HSE06 run on 3R-CuAlO2, iridium substitutional on aluminum, site fraction 1/7 finished: calculated maximum gap around the Fermi energy = 3.165 eV, calculated HOMO-LUMO gap = 3.165 eV
HSE06 run on CsInF3 (R-3, #148) finished: calculated maximum gap around the Fermi energy = 3.949 eV, calculated HOMO-LUMO gap = 3.949 eV
HSE06 run on Sn6SiO8 (I-4m2), Bi substituting for Sn, 1 in 12 (remark: doubtful: a hybrid seldom loses a moment, so this one has probably kept a false state from its start) finished: calculated maximum gap around the Fermi energy = 0.989 eV, calculated HOMO-LUMO gap = 0.000 eV, total magnetic moment per cell = 0.000 Bohr magnetons, largest single-site spin moment (m_max) = 0.000 Bohr magnetons
HSE06 run on CaLaCuSSe2 (Cmcm, #63), bismuth substitutional on calcium, site fraction 1/6 finished: calculated maximum gap around the Fermi energy = 1.227 eV, calculated HOMO-LUMO gap = 0.000 eV